First-principles data

| compound | space group | system | theory | result |
|---|---|---|---|---|
| Zn5Au2Ca | Immm, #71 | - | PBEsol | elastic Debye temperature 180.1 K |
| ScTi2Ga4 | I4/mmm | neutral Ga-on-Sc antisite, 28-atom cell | MS-PBEl | density of states within about 0.4 eV of the Fermi level 0.704 states/eV per atom |
| RuWV4 | - | slab model of the (110) surface, approximately 8 Å thick | r2SCAN | work function 4.79 eV |
| TaSe2 | Cmce, #64 | isolated sheet, N = 2 layers | rVV10 | mean distance to the nearest neighbour 2.633 Å; height between the outermost atoms 9.949 Å; mean spacing of the layers 6.562 Å |